crystal & symmetry & method & result \\
\hline
TiV$_2$Al$_4$ & I4/mmm, #139 & r2SCAN & interband imaginary permittivity ε″ at 3 eV 12; interband imaginary permittivity ε″ at 5 eV 12 \\
Lu$_2$Sc$_3$S$_6$ & C2/m, #12 & r2SCAN & interband imaginary permittivity ε″ at 3 eV 1.1; interband imaginary permittivity ε″ at 5 eV 6.5 \\
Ag2AuAsSe4 & I-4 & r2SCAN+rVV10 & interband imaginary permittivity ε″ at 3 eV 11; interband imaginary permittivity ε″ at 5 eV 5.1 \\
Pd$_{15}$P$_2$ & R$\bar{3}$, #148 & r2SCAN & interband imaginary permittivity ε″ at 3 eV 11; interband imaginary permittivity ε″ at 5 eV 5.2 \\
NdNiGa$_2$ & Cmmm, #65 & r2SCAN & interband imaginary permittivity ε″ at 0.5 eV 36; interband imaginary permittivity ε″ at 0.75 eV 30; interband imaginary permittivity ε″ at 1 eV 25; interband imaginary permittivity ε″ at 1.25 eV 22; interband imaginary permittivity ε″ at 1.5 eV 19; interband imaginary permittivity ε″ at 2 eV 12 \\
LaAg$_4$ZnAl$_2$ & R$\bar{3}$m, #166 & r2SCAN & interband imaginary permittivity ε″ at 3 eV 11; interband imaginary permittivity ε″ at 5 eV 5.5 \\
Sc$_3$Cu$_2$Ag$_3$ & P$\bar{6}$2m, #189 & r2SCAN & interband imaginary permittivity ε″ at 3 eV 7.4; interband imaginary permittivity ε″ at 5 eV 7.0 \\
SrCaMgIn & F-43m & r2SCAN & interband imaginary permittivity ε″ at 3 eV 5.3; interband imaginary permittivity ε″ at 5 eV 2.4 \\
Ba$_3$Co$_4$Ge$_4$ & I$\bar{4}$3m, #217 & r2SCAN & interband imaginary permittivity ε″ at 0.5 eV 41; interband imaginary permittivity ε″ at 0.75 eV 41; interband imaginary permittivity ε″ at 1 eV 32; interband imaginary permittivity ε″ at 1.25 eV 30; interband imaginary permittivity ε″ at 1.5 eV 24; interband imaginary permittivity ε″ at 2 eV 16 \\
Ba$_2$PtIn & Amm2, #38 & r2SCAN & interband imaginary permittivity ε″ at 0.5 eV 47; interband imaginary permittivity ε″ at 0.75 eV 27; interband imaginary permittivity ε″ at 1 eV 21; interband imaginary permittivity ε″ at 1.25 eV 17; interband imaginary permittivity ε″ at 1.5 eV 14; interband imaginary permittivity ε″ at 2 eV 14 \\
YCoAl$_4$ & Cmcm, #63 & r2SCAN & interband imaginary permittivity ε″ at 0.5 eV 45; interband imaginary permittivity ε″ at 0.75 eV 45; interband imaginary permittivity ε″ at 1 eV 38; interband imaginary permittivity ε″ at 1.25 eV 31; interband imaginary permittivity ε″ at 1.5 eV 25; interband imaginary permittivity ε″ at 2 eV 20 \\
Sc$_3$TaCo$_4$ & Pmmm, #47 & r2SCAN & interband imaginary permittivity ε″ at 0.5 eV 52; interband imaginary permittivity ε″ at 0.75 eV 20; interband imaginary permittivity ε″ at 1 eV 12; interband imaginary permittivity ε″ at 1.25 eV 13; interband imaginary permittivity ε″ at 1.5 eV 15; interband imaginary permittivity ε″ at 2 eV 16 \\